Computed values

Pd4Pt2Ge3 [Amm2]; HSE06; volume: 15 Å³/atom
Ra2PdO3 [Immm]; PBEsol; elastic Debye temperature: 266.6 K